Computed values

r²SCAN gives Tb2MgS4 (space group Fd-3m) a D_calc of 4.48 g cm⁻³ and a formation energy with respect to competing phases of 20 meV/atom. Measurements on Tb2MgS4 (MnY2S4 type) find a density of 5.15 g/cm³ (X-ray).

r²SCAN predicts that Be6BN4 (space group R3m) has an atomic volume of 6.8 Å3/atom.

r2SCAN+rVV10 predicts that BaSc2Se4 (space group Cmcm) has a K_0 of 62 GPa.

r2SCAN+rVV10 gives KBiSe2 (space group C2/c) a K_0 of 19 GPa.